Calculated properties

Q: What does rev-vdW-DF2 give for the band of the rock of CH3 bonded to Si (the 2nd highest in wavenumber of 3 such; one mode per cell) at the reacting site after the step O-H* + SiMe3Cl → O-SiMe2Cl* + CH4 on amorphous SiO2 with 4.1 OH per nm² (1.5 nm² cell) (remark: not checked against measurements; one small patch, and a learned potential made the glass; the product may have lower forms)?
A: The per-cell infrared absorption intensity for light polarized normal to the surface is 0.1 km/mol.

Task: estimate the r2SCAN meta-GGA result for an O atom (neighbours Zn at 1.91 Å (which has 4 O), Zn at 2.07 Å (5 O), In at 2.14 Å (4 O), In at 2.23 Å (5 O); 2.37 Å from the defect) at an O vacancy (charge +1; the missing O was bonded to 2 In and 2 Zn; nearest metals In at 1.9 Å, In at 2.2 Å, Zn at 2.4 Å, Zn at 3.1 Å and Zn at 3.6 Å) in low-density non-crystalline InGaZnO$_4$ (mass density 5.53 g/cm³) (remark: not checked against measurements; a learned potential made the glass; this form is never the stable one in HSE06).
Answer: ¹⁷O isotropic hfcc -57.9 MHz, ¹⁷O hyperfine principal value (smallest in magnitude) -49.1 MHz, ¹⁷O hyperfine coupling A$_{yy}$ (intermediate-magnitude principal value) -49.9 MHz and largest-magnitude ¹⁷O A-tensor principal component -74.6 MHz

Task: estimate the HSE06 hybrid DFT result for an arsenic interstitial defect in diamond cubic Si (space group Fd$\bar{3}$m, no. 227).
Answer: nearest-neighbour As–Si distance, charge state +1 2.34 Å, nearest-neighbour As–Si distance, charge state 0 2.28 Å and nearest-neighbour As–Si distance, charge state -1 2.22 Å

Task: estimate the r2SCAN+rVV10 result for the reaction P-O + HF → P-F + H-O of one molecule with one P-O bond in amorphous phosphosilicate with a 1:8 phosphorus-to-silicon atom ratio (represented by Si$_{32}$P$_4$O$_{74}$) (at one 1.59 Å bond picked for a low product, with the attacked P bonded to 4 O, and the leaving O to 2 P at an angle of 132° to the bond) (remark: this method missed its lab check on reaction energies; the glass is a bond-switching model).
Answer: product-state energy with the free molecule plus empty glass as the zero of energy (negative = more stable) -0.76 eV